PZT 50/50 (Pb$_2$ZrTiO$_6$) (space group P4mm) by a fit to the RPA's screening (on r2SCAN's bands) => inverse range of the screening 1.38 Å⁻¹
aluminum tantalate (AlTaO$_4$) (space group C2/m) by a fit to the RPA's screening (on r2SCAN's bands) => inverse range of the screening 1.40 Å⁻¹
potassium metaborate (KBO$_2$) (space group R$\bar{3}$c) by a fit to the RPA's screening (on r2SCAN's bands) => inverse range of the screening 1.42 Å⁻¹
Cu$_3$SbS$_3$ (space group P2$_1$2$_1$2$_1$) by a fit to the RPA's screening (on r2SCAN's bands) => inverse range of the screening 1.29 Å⁻¹
Ag$_2$HgGeS$_4$ (space group Pc) by a fit to the RPA's screening (on r2SCAN's bands) => inverse range of the screening 1.24 Å⁻¹
ScAl$_3$N$_4$ (space group Amm2) by a fit to the RPA's screening (on r2SCAN's bands) => inverse range of the screening 1.38 Å⁻¹
Cu2GaAlSe2S2 (space group C2) by a fit to the RPA's screening (on r2SCAN's bands) => inverse range of the screening 1.25 Å⁻¹
cubic potassium tantalate by a fit to the RPA's screening (on r2SCAN's bands) => inverse range of the screening 1.40 Å⁻¹
CaTiGeO$_5$ (space group C2/c) by a fit to the RPA's screening (on r2SCAN's bands) => inverse range of the screening 1.39 Å⁻¹
Sr$_4$SiP$_4$ (space group P$\bar{4}$3n) by a fit to the RPA's screening (on r2SCAN's bands) => inverse range of the screening 1.20 Å⁻¹
Cu$_2$GaAlO$_4$ (space group P$\bar{3}$m1) by a fit to the RPA's screening (on r2SCAN's bands) => inverse range of the screening 1.40 Å⁻¹
gamma-Ca2SiO4 (space group Pnma) by a fit to the RPA's screening (on r2SCAN's bands) => inverse range of the screening 1.41 Å⁻¹
AsTeSe$_2$ (space group P1) by a fit to the RPA's screening (on r2SCAN's bands) => inverse range of the screening 1.02 Å⁻¹
Ca$_2$Hf$_3$O$_8$ (space group C2/m) by a fit to the RPA's screening (on r2SCAN's bands) => inverse range of the screening 1.40 Å⁻¹
sillimanite (Al$_2$SiO$_5$) (space group Pnma) by a fit to the RPA's screening (on r2SCAN's bands) => inverse range of the screening 1.43 Å⁻¹
delafossite copper aluminum oxide (space group R$\bar{3}$m) by a fit to the RPA's screening (on r2SCAN's bands) => inverse range of the screening 1.40 Å⁻¹